hexagonal HfZr3 intermetallic (space group P6_3/mmc), (0001) face, 7.6 Å film; DFT-PBEsol; electronic DOS in a window of about ±0.2 eV centered on the Fermi energy: 1.598 states/eV per atom
rock-salt CaSe (space group Fm-3m); DFT-PBEsol; bulk modulus B: 53 GPa; vs experimental value: bulk modulus 51 GPa
Ga4In2Se3S3, two-dimensional crystal; PBEsol+D3(BJ) (remark: doubtful); electron affinity χ: 4.07 eV
TiHfCN (space group I-4m2); DFT-r2SCAN; electronic DOS in a window of about ±0.4 eV centered on the Fermi energy: 0.273 states/eV per atom
monoclinic Rh3IrO8 (rhodium iridium oxide) (space group C2/m), point defect Va_O⁰ (site 3 of 3), 24-atom cell; optB88-vdW; electronic DOS in a window of about ±0.4 eV centered on the Fermi energy: 0.588 states/eV per atom
zinc-blende HfC, (110) face, 3.6 Å film; DFT-PBE; average nearest-neighbor distance: 2.072 Å; vertical distance between the film's topmost and bottommost nuclei: 1.588 Å; minimum interatomic distance: 2.072 Å
monoclinic Ag2CuSn intermetallic (space group P2_1/m), (010) face, 9.1 Å film; DFT-PBE (remark: doubtful: it includes the strain energy of another functional's geometry); surface energy γ: 0.62 J m⁻²
rhombohedral GaIn4As2Sb3 (space group R3m), (11-20) face, 9.0 Å film; DFT-PBE; electron affinity χ: 4.04 eV